Q: What does r2SCAN+U give for HgZnNiF6 [P-31c]?
A: The field gradient Vzz (Hg) is -1.11 ×10²¹ V/m², the field gradient's asymmetry (Hg) is 0.00, the quadrupole coupling size (Hg) is 10.4 MHz and the highest NQR line (Hg) is 5.18 MHz.

Q: What does r2SCAN+rVV10 give for Bi<sub>2</sub>AuF<sub>12</sub> [#2]?
A: The field gradient Vzz (Au) is -24.1 ×10²¹ V/m² and the field gradient's asymmetry (Au) is 0.14.

Q: What does r2SCAN+rVV10 give for Cs<sub>4</sub>CuAuAs<sub>2</sub> [#12]?
A: The field gradient Vzz (Au) is -54.6 ×10²¹ V/m², the field gradient's asymmetry (Au) is 0.07, the quadrupole coupling size (Au) is 722 MHz and the highest NQR line (Au) is 361 MHz.

Q: What does DFT-r2SCAN give for K2SrOsO6 [I4/m]?
A: The field gradient Vzz (Os) is 1.19 ×10²¹ V/m², the field gradient's asymmetry (Os) is 0.00, the quadrupole coupling size (Os) is 24.8 MHz and the highest NQR line (Os) is 12.4 MHz.

Task: estimate the DFT-r2SCAN result for Fe<sub>5</sub>IrPt<sub>4</sub> [#47].
Answer: field gradient Vzz (Ir) -6.92 ×10²¹ V/m², field gradient's asymmetry (Ir) 0.68, quadrupole coupling size (Ir) 137 MHz and highest NQR line (Ir) 73.3 MHz

Q: What does r2SCAN+rVV10 give for C<sub>10</sub>H<sub>10</sub>Cl<sub>2</sub>HgN<sub>6</sub>O<sub>2</sub> [#2]?
A: The field gradient Vzz (Hg) is -21.1 ×10²¹ V/m², the field gradient's asymmetry (Hg) is 0.61, the quadrupole coupling size (Hg) is 198 MHz and the highest NQR line (Hg) is 105 MHz.

Task: estimate the DFT-r2SCAN result for Au2RhIn [P4/mmm].
Answer: field gradient Vzz (Au) 14.9 ×10²¹ V/m², field gradient's asymmetry (Au) 0.91, quadrupole coupling size (Au) 197 MHz and highest NQR line (Au) 111 MHz

Task: estimate the DFT-r2SCAN result for HgTl2Pb2 [I4/mmm].
Answer: field gradient Vzz (Hg) -2.18 ×10²¹ V/m², field gradient's asymmetry (Hg) 0.00, quadrupole coupling size (Hg) 20.4 MHz and highest NQR line (Hg) 10.2 MHz

Task: estimate the DFT-r2SCAN result for Y<sub>4</sub>Mg<sub>3</sub>Pt<sub>2</sub> [#10].
Answer: field gradient Vzz (Pt) 27.3 ×10²¹ V/m² and field gradient's asymmetry (Pt) 0.66

Q: What does DFT-r2SCAN give for La<sub>3</sub>Pt<sub>2</sub>Zn<sub>4</sub> [#12]?
A: The field gradient Vzz (Pt) is 33.1 ×10²¹ V/m² and the field gradient's asymmetry (Pt) is 0.35.

Q: What does DFT-r2SCAN give for Sc4IrCu2Al [R-3m]?
A: The field gradient Vzz (Ir) is 2.07 ×10²¹ V/m², the field gradient's asymmetry (Ir) is 0.00, the quadrupole coupling size (Ir) is 40.8 MHz and the highest NQR line (Ir) is 20.4 MHz.

Task: estimate the DFT-r2SCAN result for La<sub>5</sub>Pt<sub>2</sub>Au<sub>2</sub> [#64].
Answer: field gradient Vzz (Pt) 14.9 ×10²¹ V/m², field gradient's asymmetry (Pt) 0.14, field gradient Vzz (Au) 15.7 ×10²¹ V/m², field gradient's asymmetry (Au) 0.97, quadrupole coupling size (Au) 208 MHz and highest NQR line (Au) 119 MHz